Calculated properties

## W (110), bare, reaction Hf(NMe2)4 → Hf(NMe2)3* + NMe2* (Hf(NMe2)4 = tetrakis(dimethylamido)hafnium) at a full inhibitor layer of butyltrihydroxysilane (bound by Si(nBu)(OH)3 → SiC4H11O3* + ½ H2; 5.4 per nm²), at a gas pressure of 10 Pa, in a 1.48 nm² simulation cell
transition-state theory on r2SCAN+rVV10 results
remark: not checked against measurements; a surface atom is drawn up, over an unknown barrier; from a constrained structure, not a true saddle; its electronic state is in doubt; with estimated vibrations
log10 of the pre-exponential factor for the reaction from the adsorbed state in s⁻¹ at 250 °C: 8.2
base-10 logarithm of the unimolecular rate constant from the adsorbed state in s⁻¹ at 250 °C: -114.6

## clean (100) surface of TiN, reaction RuO4 → RuO3* + O* at a full inhibitor layer of butyltrihydroxysilane (bound by Si(nBu)(OH)3 → SiC4H11O3* + ½ H2; 5.6 per nm²), at a gas pressure of 10 Pa, in a 1.78 nm² simulation cell
transition-state theory on r2SCAN+rVV10 results
remark: not checked against measurements; from a constrained structure, not a true saddle; with estimated vibrations
log10 of the pre-exponential factor for the reaction from the adsorbed state in s⁻¹ at 250 °C: 10.8
base-10 logarithm of the unimolecular rate constant from the adsorbed state in s⁻¹ at 250 °C: -17.5

## dried amorphous SiO2, with strained, exposed Si and 1.4 free OH per nm², reaction Ru(tmm)(CO)3 → Ru(tmm)(CO)2* + CO (Ru(tmm)(CO)3 = tricarbonyl(trimethylenemethane)ruthenium) at a full inhibitor layer of (dimethylamino)trimethylsilane (bound by SiMe3(NMe2) → SiC3H9* + C2H6N*; 0.7 per nm²), 1.45 nm² cell, gas at 10 Pa
transition-state theory on r2SCAN+rVV10 results
remark: not checked against measurements; one patch of a glass that a learned potential made; the slab has a lower form; with estimated vibrations
log10 of the pre-exponential factor for the reaction from the adsorbed state in s⁻¹ at 250 °C: 12.6
base-10 logarithm of the unimolecular rate constant from the adsorbed state in s⁻¹ at 250 °C: -2.6

## Mo (110), bare, reaction Si(OH)(OtBu)3 → Si(OH)(OtBu)2* + OtBu* (Si(OH)(OtBu)3 = tris(tert-butoxy)(hydroxy)silane) at a full inhibitor layer of aniline (bound by aniline → C6H6N* + ½ H2; 2.6 per nm²), less one molecule per cell,, at a gas pressure of 10 Pa, in a 1.54 nm² simulation cell
transition-state theory on r2SCAN+rVV10 results
remark: not checked against measurements; with estimated vibrations
log10 of the pre-exponential factor for the reaction from the adsorbed state in s⁻¹ at 250 °C: 11.8
base-10 logarithm of the unimolecular rate constant from the adsorbed state in s⁻¹ at 250 °C: -11.5

## amorphous HfO₂ with 6.7 OH per 100 Å² of surface, reaction Ge2H6 → GeH2(GeH3)* + H*, at a gas pressure of 10 Pa, in a 1.19 nm² simulation cell
transition-state theory on r2SCAN+rVV10 results
remark: this method missed its lab check on sticking probabilities; one patch of a glass that a learned potential made; other bonds change too; with estimated vibrations
log10 of the pre-exponential factor for the reaction from the adsorbed state in s⁻¹ at 250 °C: 11.6
base-10 logarithm of the unimolecular rate constant from the adsorbed state in s⁻¹ at 250 °C: -1.8

## bare β-Mo2N(001), reaction Hf(NMe2)4 → Hf(NMe2)3* + NMe2* (Hf(NMe2)4 = tetrakis(dimethylamido)hafnium), at a gas pressure of 10 Pa, in a 1.44 nm² simulation cell
transition-state theory on r2SCAN+rVV10 results
remark: this method missed its lab check on sticking probabilities; its electronic state is in doubt; r2SCAN+rVV10's magnetism here may be an artefact; the saddle may be that of another motion; the slab has a lower form; with estimated vibrations
log10 of the pre-exponential factor for the reaction from the adsorbed state in s⁻¹ at 250 °C: 12.8
base-10 logarithm of the unimolecular rate constant from the adsorbed state in s⁻¹ at 250 °C: 6.1

## wurtzite-structure (B4) CoO(0001) with 5.7 bridging OH per nm², standing in for the native oxide of cobalt, reaction Ru(tmm)(CO)3 → Ru(tmm)(CO)2* + CO (Ru(tmm)(CO)3 = tricarbonyl(trimethylenemethane)ruthenium) at a full inhibitor layer of 3-hexyne (bound by hexyne + H* → C6H11*; 2.8 per nm²), at a gas pressure of 10 Pa, in a 1.40 nm² simulation cell
transition-state theory on r2SCAN+rVV10 results
remark: not checked against measurements; from a constrained structure, not a true saddle; with estimated vibrations
log10 of the pre-exponential factor for the reaction from the adsorbed state in s⁻¹ at 250 °C: 13.0
base-10 logarithm of the unimolecular rate constant from the adsorbed state in s⁻¹ at 250 °C: -28.2

## Cu (111), bare, reaction Mo(C6H6)2 → Mo(C6H6)* + C6H6*, at a gas pressure of 10 Pa, in a 0.88 nm² simulation cell
transition-state theory on r2SCAN+rVV10 results
remark: this method missed its lab check on sticking probabilities; a lower path may exist; crowded by its periodic images; with estimated vibrations
log10 of the pre-exponential factor for the reaction from the adsorbed state in s⁻¹ at 250 °C: 13.1
base-10 logarithm of the unimolecular rate constant from the adsorbed state in s⁻¹ at 250 °C: 0.2

## amorphous MoO3 with 4.1 OH per nm² (a model of molybdenum's native oxide), reaction O-H* + Ru(tmm)(CO)3 → O-Ru(CO)3(tmm·H)* (Ru(tmm)(CO)3 = tricarbonyl(trimethylenemethane)ruthenium) at a full inhibitor layer of butylphosphonic acid (bound by BuPO3H2 + OH* → PC4H10O3* + H2O; 3.4 per nm²), less one molecule per cell,, 1.46 nm² cell, gas at 10 Pa
transition-state theory on r2SCAN+rVV10 results
remark: not checked against measurements; a structure isn't fully relaxed; from a constrained structure, not a true saddle; one patch of a glass that a learned potential made; the reference layer relaxed to a lower form; with estimated vibrations
log10 of the pre-exponential factor for the reaction from the adsorbed state in s⁻¹ at 250 °C: 13.2
base-10 logarithm of the unimolecular rate constant from the adsorbed state in s⁻¹ at 250 °C: -0.1

## Si(100)-(2×1), with one H on each dimer atom, reaction Si-H* + Hf(MeCp)2Me(OMe) → Si-OMe* + HfH(MeCp)2Me (Hf(MeCp)2Me(OMe) = methoxo(methyl)bis(methylcyclopentadienyl)hafnium), 1.18 nm² cell, gas at 10 Pa
transition-state theory on r2SCAN+rVV10 results
remark: this method missed its lab check on sticking probabilities; a higher saddle may lie on the way; an unconfirmed saddle; from a constrained structure, not a true saddle
log10 of the pre-exponential factor for the reaction from the adsorbed state in s⁻¹ at 250 °C: 11.3
base-10 logarithm of the unimolecular rate constant from the adsorbed state in s⁻¹ at 250 °C: -3.4

## Si₀.₅Ge₀.₅(100)-(2×1) slab with one H adsorbed on each atom of the surface dimers, reaction Ge-H* + RuCp2 → Ge-Ru(C5H5)* + CpH (RuCp2 = bis(cyclopentadienyl)ruthenium), at a gas pressure of 10 Pa, in a 1.22 nm² simulation cell
transition-state theory on r2SCAN+rVV10 results
remark: this method missed its lab check on sticking probabilities; one random arrangement of the alloy; with estimated vibrations
log10 of the pre-exponential factor for the reaction from the adsorbed state in s⁻¹ at 250 °C: 13.6
base-10 logarithm of the unimolecular rate constant from the adsorbed state in s⁻¹ at 250 °C: -3.9

## bare Ru(0001), reaction Co(CO)3(NO) → Co(CO)3(NO)* (between the inhibitors) at a full inhibitor layer of (dimethylamino)trimethylsilane (bound by SiMe3(NMe2) → SiC5H14N* + ½ H2; 1.9 per nm²), 1.57 nm² cell, gas at 10 Pa
transition-state theory on r2SCAN+rVV10 results
remark: not checked against measurements; from a constrained structure, not a true saddle; the inhibitors move aside, over an unknown barrier; the top may be a constrained point on the way into the layer; with estimated vibrations
log10 of the pre-exponential factor for the reaction from the adsorbed state in s⁻¹ at 250 °C: 12.1
base-10 logarithm of the unimolecular rate constant from the adsorbed state in s⁻¹ at 250 °C: 5.2